DFT results

[r2SCAN+rVV10] cubic V15Al (space group Pm-3m, #221), neutral Va_V center (site 1 of 4), Al-rich limit, 32-atom supercell: energy of formation = 2.51 eV
[DFT-HSE06] hexagonal W2Ru3Co3 (space group P-6m2, #187), Mo_W center (site 2 of 2), 1/6 substitution: DOS near E_F (about ±0.4 eV) = 0.456 states/eV per atom